- BiBaK₂H [#10], substitutional cesium on the barium site (CsBa), 1 of 6 replaced: vdW-DF-cx (remark: doubtful: it includes the strain energy of another functional's geometry) energy of substitution 0.83 eV
- Ba₂SiS₄ [#40], substitutional germanium on the silicon site (GeSi), 1 of 4 replaced: r²SCAN+D3(BJ) energy of substitution 1.14 eV
- Li3NbO4 [I-43m], Sc substituting for Nb, 1 in 4: DFT (r2SCAN) energy of substitution 4.16 eV
- TiV [P4/nmm], Hf substituting for Ti, 1 in 16: r²SCAN+SOC energy of substitution 0.14 eV
- TlSe-type GaInTe₂ [#140], substitutional hafnium on the indium site (HfIn), 1 of 8 replaced: DFT (r2SCAN) (remark: doubtful: the cell's symmetry or starting geometry may have kept it from a lower structure) energy of substitution 1.67 eV
- Al₃ZnPd₄La₂ [#21], substitutional yttrium on the lanthanum site (YLa), 1 of 8 replaced: hybrid DFT (HSE06) (remark: doubtful: it relaxed to a cell whose proportions differ from the given one's by over 8%) energy of substitution 0.10 eV
- CoIrGe₄ [#123], substitutional platinum on the iridium site (PtIr), 1 of 4 replaced: DFT (r2SCAN) energy of substitution -0.40 eV
- Cu₂Mg₂Sr₃As₄ [#164], substitutional calcium on the magnesium site (CaMg), 1 of 8 replaced: vdW-DF3-opt2 (remark: doubtful: it includes the strain energy of another functional's geometry) energy of substitution -0.12 eV
- Ti₅HfN₄ [#2], substitutional sulfur on the nitrogen site (SN) (next to 1 Hf and 5 Ti), 1 of 12 replaced: MACE-MPA-0 (machine-learned potential) energy of substitution 2.31 eV
- Ba2MgPtO6 [Fm-3m], Zn substituting for Mg, 1 in 4: PET-OMat-S (machine-learned potential) energy of substitution 3.08 eV
- HfPd [Cmcm], Pt substituting for Pd, 1 in 12: AM05 (remark: doubtful: it includes the strain energy of another functional's geometry) energy of substitution -0.94 eV
- W₂NbTa [#123], substitutional hafnium on the tantalum site (HfTa), 1 of 8 replaced: DFT (LDA) (remark: doubtful: it includes the strain energy of another functional's geometry) energy of substitution 0.53 eV